Simulation summary

When Al(CH3CH(CH2)CH3)2(dmap) adsorbed on Al-terminated Ni2Al3(10-11) (dmap: 1-dimethylamino-2-propoxide) is calculated with r2SCAN+rVV10//rev-vdW-DF2 (remark: the same calculation in rev-vdW-DF2 missed its lab check on binding energies), the free energy of adsorption with harmonic vibrational contributions at 200 °C and 10 Pa is -0.53 eV, the free energy of adsorption with harmonic vibrational contributions at 300 °C and 10 Pa is -0.21 eV and the free energy of adsorption with harmonic vibrational contributions at 400 °C and 10 Pa is 0.10 eV.
We ran optB88-vdW//rev-vdW-DF2 on Al(N(CH3)2)(CH3)2* on D0₂₃-ZrAl3(110) (Al-terminated) (remark: the same calculation in rev-vdW-DF2 missed its lab check on binding energies; some starts fell apart, so it may be short-lived) and found that its free energy of adsorption with harmonic vibrational contributions at 200 °C and 10 Pa is -0.43 eV, its free energy of adsorption with harmonic vibrational contributions at 300 °C and 10 Pa is -0.12 eV and its free energy of adsorption with harmonic vibrational contributions at 400 °C and 10 Pa is 0.19 eV.